{"compound": "Sc_Al–V_N complex at the 180° (10-10) domain wall in wurtzite AlN", "system": "the zigzag inversion boundary IDB*, charge +1, defect at (0.333, 0.667, 0) and (0.333, 0.667, 0.5) of the non-polar parent's cell, one defect per 93 Å² of wall", "method": "r²SCAN+rVV10", "remark": "not checked against measurements; uncorrected for its images' field, which can attract the wall", "binding energy to the wall (positive if they attract) [eV]": 0.213, "size of its energy difference between the two domains [eV]": 0.225}
{"compound": "Mg in place of Al at the 180° domain wall on (21-30) in wurtzite AlN", "system": "an IDB* with a kink every 2½ cells, whose step moves those kinks, at +4% biaxial strain across the polar axis, charge -1, one defect per 83 Å² of wall", "method": "r²SCAN on r²SCAN+rVV10 geometries", "remark": "not checked against measurements; uncorrected for its images' field, which can attract the wall", "binding energy to the wall (positive if they attract) [eV]": 0.119, "size of its energy difference between the two domains [eV]": 0.000}
{"compound": "Sr substituting for Zn at the 180° domain wall on (21-30) in wurtzite ZnO", "system": "an IDB* with a kink every 2½ cells, whose step moves those kinks, charge 0, one defect per 89 Å² of wall", "method": "r²SCAN+rVV10", "remark": "not checked against measurements", "binding energy to the wall (positive if they attract) [eV]": 0.141, "size of its energy difference between the two domains [eV]": 0.000}
{"compound": "a vacancy of Al at the 180° domain wall on (11-20) in wurtzite AlN", "system": "the armchair inversion boundary, charge -3, one defect per 107 Å² of wall", "method": "r²SCAN on r²SCAN+rVV10 geometries", "remark": "not checked against measurements; uncorrected for its images' field, which can attract the wall", "binding energy to the wall (positive if they attract) [eV]": 0.387, "size of its energy difference between the two domains [eV]": 0.000}
{"compound": "substitutional Y on the Hf site with a paired O vacancy at the 180° domain boundary on the (100) plane in polar Pca2₁ HfO2", "system": "with the tetragonal pattern kept and the polar layers in register, charge +1, defect at (0, 0, 0) and (0.25, -0.25, -0.25) of the non-polar parent's cell, 3-fold O site, one defect per 51 Å² of wall", "method": "HSE06 on r²SCAN+rVV10 geometries", "remark": "not checked against measurements; the wall slides freely from some places; the fixed cell favours places midway through a step; the wall is held partway through a step, so it depends on the defects' spacing; uncorrected for its images' field, which can attract the wall", "binding energy to the wall (positive if they attract) [eV]": 0.373}
{"compound": "Lu substituting for Ga at the 180° domain wall on (21-30) in wurtzite GaN", "system": "an IDB* with a kink every 2½ cells, whose step moves those kinks, charge 0, one defect per 87 Å² of wall", "method": "PBEsol on r²SCAN+rVV10 geometries", "remark": "not checked against measurements", "binding energy to the wall (positive if they attract) [eV]": 0.098, "size of its energy difference between the two domains [eV]": 0.000}
{"compound": "Hf dopant on the Zr site at the 180° (010) domain wall in orthorhombic Pca2_1 Hf0.5Zr0.5O2", "system": "with the tetragonal pattern kept and the polar layers in register, cations ordered in planes that alternate along c, charge 0, defect at (0.5, 0, 0.5) of the non-polar parent's cell, one defect per 53 Å² of wall", "method": "LDA on r²SCAN+rVV10 geometries", "remark": "not checked against measurements", "binding energy to the wall (positive if they attract) [eV]": 0.000, "size of its energy difference between the two domains [eV]": 0.001}
{"compound": "Si dopant on the Hf site at the 180° (010) domain wall in orthorhombic Pca2_1 Hf0.5Zr0.5O2", "system": "with the tetragonal pattern kept and the polar layers in register, cations ordered in planes that alternate along c, charge 0, defect at (0, 0, 0) of the non-polar parent's cell, one defect per 53 Å² of wall", "method": "PBEsol on r²SCAN+rVV10 geometries", "remark": "not checked against measurements; the defect partly reverses its neighbours", "binding energy to the wall (positive if they attract) [eV]": 0.927, "size of its energy difference between the two domains [eV]": 0.000}